Calculated properties

## diamond cubic silicon (No. 227), silver substitutional paired with the hydrogen interstitial, charge 0, spin 1, about C3v symmetry, nucleus: Si with 4 Si at 2.35 to 2.36 Å, 5.8 Å from the atom with the most spin, mean of 6 alike
PBEsol on HSE06 geometries results
remark: not fully relaxed; the isotropic part lacks core polarization
²⁹Si isotropic hf coupling (A_xx + A_yy + A_zz)/3: -4.21 MHz
anisotropic HF interaction constant b for ²⁹Si (defined by A∥ = a + 2b): -1.10 MHz

## 4H-silicon carbide (No. 186), beryllium on the carbon site, 4H polytype, charge -1, spin 1/2, on the quasi-cubic site of C, about Cs symmetry, nucleus: Si with 4 C at 1.88 to 1.90 Å, 4.76 Å from the atom with the most spin, mean of 2 alike
DD-PBE0 on HSE06 geometries results
remark: rough, as it's sensitive to the k-mesh; the isotropic part lacks core polarization
²⁹Si isotropic hf coupling (A_xx + A_yy + A_zz)/3: -3.53 MHz
anisotropic HF interaction constant b for ²⁹Si (defined by A∥ = a + 2b): -2.76 MHz